First-principles data

At the HSE06 ΔSCF on r²SCAN geometries level, an In atom (neighbours O at 2.07, 2.12 and 2.17 Å; H at 1.73 Å; nearest metal Zn at 3.23 Å; 1.73 Å from the defect) at an O vacancy holding one H (charge -1; as H on metal; the missing O was bonded to 3 In and 1 Zn; nearest metals Zn at 1.8 Å, In at 1.9 Å, Zn at 2.0 Å, In at 2.8 Å and In at 3.7 Å) in non-crystalline In-Zn oxide of metal composition In:Zn = 1:3 (remark: not checked against measurements; a learned potential made the glass; it may ionize in a larger cell; metals trap two of the electrons, and in HSE06 such forms are almost never as stable as charge +1; includes a lasting rearrangement of the glass; without the cell's charged background, about 0.2 eV higher per unit of positive charge) shows an In 3d XPS binding energy shift vs. the mean over In atoms in the defect-free film of -0.43 eV.